Computed values

Task: estimate the r²SCAN + harmonic transition-state theory result for H migration by the interstitial mechanism in Zr (space group P63/mmc) (no tunneling, direction unspecified) (remark: this method missed its lab check on activation energies).
Answer: ratio of deuterium's diffusivity to hydrogen's (100 °C) 0.82, ratio of deuterium's diffusivity to hydrogen's (400 °C) 0.78 and ratio of deuterium's diffusivity to hydrogen's (800 °C) 0.74